First-principles data

CaLaZr2O6 [R32] by r²SCAN → cell volume per atom 13.6 Å3/atom
InGa4Al2P7 [R3m] by HSE → theoretical bandgap 1.94 eV
TaPdNi2Ge2 [P4mm, tetragonal] by rMS-RPBEl → electronic density of states near the Fermi level (within about 0.2 eV) 0.531 states/eV per atom, spin polarization around the Fermi energy -15.01 %, maximum spin magnetic moment on a single atom 0.297 Bohr magnetons
ordered In0.5Ga0.5As [P4/nmm, tetragonal] by r²SCAN → ρ 6.294 g/cm^3, mean nearest-neighbor separation 2.602 Å, length of lattice vector a 5.451 Å, lattice parameter c 5.938 Å, mean interatomic distance between arsenic and its 5 nearest neighbouring atoms 2.717 Å
Hf4PdGa [I422, tetragonal] by AM05 → cell volume per atom 19.0 Å3/atom
Cd2SnSiP4 [I-4], -1.2% biaxial strain in the (110) plane by r2SCAN+SOC → theoretical min. direct gap 1.645 eV
PtPd2Ga [P4/mmm, tetragonal] by r2SCAN-L → formation energy from the elements -0.42 eV atom⁻¹
Mg2HfZn3 [P4/mmm, tetragonal] by PET-OMAD-S (machine-learned potential) → lowest optical phonon frequency at Γ (imaginary shown as negative) 85.78 cm-1